Computed values

[r²SCAN ΔSCF on r²SCAN+rVV10 geometries] clean monoclinic HfO₂(001) surface, surface Hf atom (bonded to 6 O; 0.8 Å below the adsorbate-free surface's top heavy atom) beside intact adsorbed C2H4, 0.95 nm⁻² coverage (remark: its lab check passed, but had no case like this; the surface is metastable, as it has a lower form; a bond of the surface opens; less sure for a transition metal in a compound): Hf 4f7/2 core-level shift with respect to the substrate line = 0.05 eV, Hf 4f7/2 XPS shift due to initial-state effects, measured from the substrate's own peak = -0.10 eV, final-state (screening) contribution to the Hf 4f7/2 binding energy shift from the substrate line = 0.15 eV